hybrid DFT (HSE06) gives Be on Al's site in Al4Sb3As (P-43m) (an ordered alloy) (remark: not checked against measurements) an upper limit of the stable charge-state range of 0.00 e and a lowest value of q among the stable charge states of -1 e.

LAK on r²SCAN geometries gives an O atom (bonded to 2 In and 1 Zn at 1.93 to 2.12 Å) in amorphous InZnO_x (In/Zn = 1/3) (sample 5, generated by quenching, no defect introduced) (remark: such values missed their lab check; a learned potential made the glass) a C_Q(¹⁷O) of 4.31 MHz.